{"formula": "tetragonal HfO₂", "case": "ε_[001] = -1%, uniaxial", "xc": "PET-OMat-S (machine-learned potential)", "energy relative to the unstrained cell [meV/atom]": 0.914, "uniaxial stress, positive in tension [GPa]": -2.686}
{"formula": "Fe₄Co", "sg": "Fmmm", "case": "ε_[010] = +1%, uniaxial", "xc": "MACE-MPA-0 (machine-learned potential)", "energy relative to the unstrained cell [meV/atom]": 1.044, "uniaxial stress, positive in tension [GPa]": 2.840}
{"formula": "CePdGa₆", "sg": "P4/mmm", "case": "(100) plane strained biaxially by -1%", "xc": "GGA-PBEsol", "energy relative to the unstrained cell [meV/atom]": 1.563, "mean in-plane stress, positive in tension [GPa]": -1.380}
{"formula": "NbRhCoAg", "sg": "Pmmm", "case": "(001) plane strained biaxially by +1%", "xc": "PET-MAD-S 1.6 (machine-learned potential)", "energy relative to the unstrained cell [meV/atom]": 2.291, "mean in-plane stress, positive in tension [GPa]": 2.589}